Simulation summary

orthorhombic Hf2CN (space group Pmmn) by r²SCAN+SOC => DOS within ~0.2 eV of E_F 0.184 states/eV per atom
monoclinic H4SnP2F2 (space group C2/m), -3% biaxial (001) strain at constant perpendicular cell length by LDA => computed direct band gap 1.451 eV
Ta3Nb3MoW2Mn3 (space group Imm2) by r²SCAN => mean nearest-neighbour (NN) distance of tungsten for a coordination number of 8 2.726 angstrom
tetragonal CsCo2P2 (space group I4/mmm), uniaxial strain ε = +0.8% along [001] by revTPSS => DOS within ~0.2 eV of E_F 0.465 states/eV per atom
cubic HfZrMn4 (space group F-43m), uniaxial strain ε = -1% along [110] by GGA-PBEsol => density 9.898 g/cm³, mean nearest-neighbour (NN) spacing 2.566 angstrom, minimum distance from Zr to its nearest neighbors 2.844 angstrom, longest Zr–X distance (X = first-shell neighbor) 2.997 angstrom, average lateral strain 0.387 %
orthorhombic PbSn3Se2S2 (space group Cmmm) by r²SCAN (remark: doubtful: the cell and its end members may not have kept one structure) => excess enthalpy over a mechanical mixture of Cmmm PbSn3Se4 and Cmmm PbSn3S4 16.82 meV/atom
CaMn2P2 (space group P-3m1), +1.5% uniaxial strain along [0001], other dimensions held by GGA-PBEsol (remark: without LO-TO splitting) => highest-frequency Γ mode without LO–TO splitting 401 cm-1
orthorhombic Ga2AsSb (space group Pmm2) by LAK => computed direct band gap 0.447 eV; vs experiment: GaAs0.5Sb0.5 (alloy, F-43m): band gap = 0.81 eV